First-principles data

r²SCAN gives SrAgCuGe2 (space group I-4m2) (remark: without LO-TO splitting) a highest zone-center phonon of 206 cm-1.
r²SCAN gives ZrMoZn4 (space group F-43m) (under biaxial strain of +0.5% in the (111) plane) (remark: without LO-TO splitting) a highest zone-center phonon of 318 cm-1.
PBEsol gives AgScSO5 (space group C2/c) (remark: without LO-TO splitting) a highest zone-center phonon of 1104 cm-1.
MACE-MPA-0 (machine-learned potential) predicts that SnGe (space group P-3m1) (at 1 GPa) (remark: without LO-TO splitting) has a highest zone-center phonon of 225 cm-1.
PBEsol gives MgHfPd2 (space group Fm-3m) (under biaxial strain of +1% in the (111) plane) (remark: without LO-TO splitting) a highest zone-center phonon of 272 cm-1.
rVV10 predicts that InAsSb2Se2Te4 (space group Pm) (remark: without LO-TO splitting) has a highest zone-center phonon of 171 cm-1.
PBEsol gives ZnTiN2 (space group I-42d) (remark: without LO-TO splitting) a highest zone-center phonon of 759 cm-1.
PET-MAD-S 1.6+D3(BJ) (machine-learned potential) gives H (space group P63/mmc) (remark: doubtful: it relaxed to a cell whose proportions differ from the given one's by over 8%; without LO-TO splitting) a highest zone-center phonon of 4386 cm-1.
r²SCAN gives Sr2AgCd (space group Amm2) (in the Sr2AgZn lattice) (remark: without LO-TO splitting) a highest zone-center phonon of 134 cm-1.
PBEsol predicts that RuCu4 (space group R-3m) (remark: without LO-TO splitting) has a highest zone-center phonon of 258 cm-1.
PET-OMat-S (machine-learned potential) predicts that Ag2NiGeS4 (space group I-4) (remark: without LO-TO splitting) has a highest zone-center phonon of 327 cm-1.
PBEsol gives In2TaNbO8 (space group P2) (under biaxial strain of +0.75% in the (010) plane) (remark: without LO-TO splitting) a highest zone-center phonon of 790 cm-1.
r²SCAN predicts that Ge5SSe3Te (space group R3m) (under biaxial strain of -1% in the (0001) plane) (remark: without LO-TO splitting) has a highest zone-center phonon of 262 cm-1.
HSE06 gives Mg6In2N (space group P4/mmm) (remark: without LO-TO splitting) a highest zone-center phonon of 491 cm-1.
r²SCAN gives BaNi2P2 (space group I4/mmm) (under biaxial strain of +1.2% in the (001) plane) (remark: without LO-TO splitting) a highest zone-center phonon of 330 cm-1.
r²SCAN predicts that CaNi2Si (space group Pmmn) (remark: without LO-TO splitting) has a highest zone-center phonon of 415 cm-1.